r2SCAN predicts that Sc2Pt4SiGe in Amm2 has a transverse elastic wave velocity in the polycrystal of 2.388 km/s and a θD from elastic constants of 314.7 K. MACE-MPA-0 (machine-learned potential) gives ordered LaZnAl₀.₇₅In₀.₂₅ in #6 a transverse elastic wave velocity in the polycrystal of 2.284 km/s and a θD from elastic constants of 261.9 K. MACE-MPA-0+D3(BJ) (machine-learned potential) predicts that ordered LaTa₀.₅Nb₀.₅O₄ in #8 has a transverse elastic wave velocity in the polycrystal of 2.843 km/s and a θD from elastic constants of 395.0 K. PET-OMat-S (machine-learned potential) gives Yb₂AgAuIn₄ in #38 a transverse elastic wave velocity in the polycrystal of 1.483 km/s and a θD from elastic constants of 174.6 K. PET-MAD-S 1.6 (machine-learned potential) gives MgPt2AlGa in Fmm2 a transverse elastic wave velocity in the polycrystal of 1.855 km/s and a θD from elastic constants of 243.2 K. PET-MAD-S 1.6 (machine-learned potential) predicts that BaSr4SnS6 in C2/m has a transverse elastic wave velocity in the polycrystal of 2.864 km/s and a θD from elastic constants of 311.1 K. PET-OMat-S (machine-learned potential) gives W₅MoAlNi in #25 a transverse elastic wave velocity in the polycrystal of 2.659 km/s and a θD from elastic constants of 356.6 K. PET-OMAD-S+D3(BJ) (machine-learned potential) predicts that ordered Cu₂CdSn₀.₅Si₀.₅SSe₃ in #8 has a transverse elastic wave velocity in the polycrystal of 1.937 km/s and a θD from elastic constants of 234.4 K. SevenNet-0 (machine-learned potential) gives La₂Al₂PbGe₃ in #156 a transverse elastic wave velocity in the polycrystal of 1.187 km/s and a θD from elastic constants of 136.2 K. SevenNet-l3i5 (machine-learned potential) predicts that Zn₆Te₅Se in #23 has a transverse elastic wave velocity in the polycrystal of 1.869 km/s and a θD from elastic constants of 211.1 K. PET-OMat-S (machine-learned potential) predicts that Hg3Mg6SeS5Te3 in P31m has a transverse elastic wave velocity in the polycrystal of 1.850 km/s and a θD from elastic constants of 204.0 K. EAM (force field) predicts that Ti2Pt6CuAg3 in Cm (remark: doubtful: it relaxed to a cell whose proportions differ from the given one's by over 8%) has a transverse elastic wave velocity in the polycrystal of 1.895 km/s and a θD from elastic constants of 257.1 K.